First-principles data

According to r2SCAN, Ta at the Σ5 (210)[001] symmetric tilt grain boundary in fcc Cu (one solute atom per 0.86 nm²) (remark: only its sign was checked against measurements) has a Rice-Wang change in work of separation per solute atom, solute at its most stable site on either fracture surface (negative if embrittling) of 0.11 eV and an areal change in separation energy caused by the solute, for the most favorable site on either fracture surface of 0.02 J/m².

According to optB88-vdW//r²SCAN+rVV10, the reaction O-H* + HfCp(NMe2)3 → O-Hf(C5H5)(NMe2)2* + HNMe2 (HfCp(NMe2)3 = (cyclopentadienyl)tris(dimethylamido)hafnium) at a full inhibitor layer of (dimethylamino)trimethylsilane (bound by SiMe3(NMe2) + H* → SiC3H9* + C2H7N; 2.8 per nm²) on amorphous SiO2 with 4.1 OH per nm² (1.45 nm² cell) (remark: not checked against measurements; a spectator ligand has slipped on or left its metal; one patch of a glass that a learned potential made; the slab has a lower form) has a ΔE_rxn (separated reactants → adsorbed products) of 0.88 eV.

According to r²SCAN-D4//ωB97X-D3(BJ), the dissociation of gaseous Sn(SiH3) into Sn and SiH3 (remark: not checked against measurements; an atom's spin-orbit lowering may be too small) has a bond dissociation energy D_0 of 2.09 eV.

According to r²SCAN+rVV10//rev-vdW-DF2, SiF2 adsorbed on Ir(211) (remark: the same calculation in rev-vdW-DF2 missed its lab check) has an adsorption energy, with more negative values meaning stronger binding of -3.99 eV and a formation energy referenced to gas-phase HF, SiH4 and H2 of -4.85 eV.

At the HSE06 ΔSCF level, an Al atom (bonded to 5 O at 1.82 to 1.93 Å; 2.3 Å from the defect's centre; 4.2 Å into the amorphous Al2O3 from the interface at the N face (000-1) of GaN) at interstitial H (charge +1; 3.5 Å into the amorphous Al2O3 from the interface at the N face (000-1) of GaN) in a stack of Al2O3-on-GaN heterostructure with (0001) substrate orientation (remark: atoms' shifts narrowly missed their lab check; one small model of the interface; the glass has partly ordered; includes a wider rearrangement of the stack; the frozen core made Al's shifts 12% off in test molecules) shows a change in the same atom's Al 2p binding energy on introducing the defect of 0.22 eV.

At the r2SCAN level, an O atom (bonded to 2 Ga and 1 Zn; 3.44 Å from the defect) at interstitial H (charge +1; as a hydroxyl; nearest metals Ga at 2.3 Å, Ga at 2.6 Å, In at 2.7 Å, Ga at 2.9 Å and Ga at 3.1 Å) in InGaZnO4 (amorphous, low density, 4.75 g/cm³) (remark: such values missed their lab check; a learned potential made the glass; includes a lasting rearrangement of the glass) shows a ¹⁷O C_Q of 4.79 MHz and an EFG asymmetry parameter η of 0.59.

According to r2SCAN, B substituting for Si at the coincidence interface of C54 TiSi2(001) with Ti-terminated TiN(111) (substituting for Si 2.0 Å from the interface plane, one solute atom per 1.38 nm², matched at 7:19 surface cells, rotated by 4.2°, TiN strained by -3.1% and -3.6%, with a the shortest axis and c the longest) (remark: not checked against measurements; an idealized interface, with no sites tried inside the TiN; the host has moments that may be an artifact; the interface was relaxed in a higher electronic state; the solute relaxes over 1 Å off that site) has a segregation energy from substitutional solution in the TiSi2 bulk (negative when the solute is bound) of -0.82 eV.

According to PBE0-D3(BJ), the gas-phase reaction GeMe3(vinyl) → GeHMe3 + C2H2 (remark: not checked against measurements) has an enthalpy change of the reaction at 298 K of 185.6 kJ/mol and an entropy of reaction at 298 K and 1 bar of 135 J/(mol K).